{"formula": "MnCu4Zn15", "sg": "P4/mmm", "xc": "r²SCAN + SOC", "spin magnetization [T]": 0.15}
{"formula": "CaMnGe3", "sg": "P63/mmc", "xc": "r²SCAN + SOC", "spin magnetization [T]": 0.32}
{"formula": "VMn2As (vanadium manganese arsenide)", "sg": "#225", "xc": "r²SCAN + SOC", "spin magnetization [T]": 0.86}
{"formula": "Rb2EuCl4 (rubidium europium chloride)", "sg": "#139", "xc": "r²SCAN + SOC", "spin magnetization [T]": 0.33}
{"formula": "Mn2Co21B6 (manganese cobalt boride)", "sg": "#225", "xc": "r²SCAN + SOC", "spin magnetization [T]": 1.50}
{"formula": "Cr2Co21B6", "sg": "Fm-3m", "xc": "r²SCAN + SOC", "spin magnetization [T]": 0.99}
{"formula": "Ti5MnSb2 (titanium manganese antimonide)", "sg": "#140", "xc": "r²SCAN + SOC", "spin magnetization [T]": 0.10}
{"formula": "TiFe4Pd", "sg": "F-43m", "xc": "r²SCAN + SOC", "spin magnetization [T]": 1.37}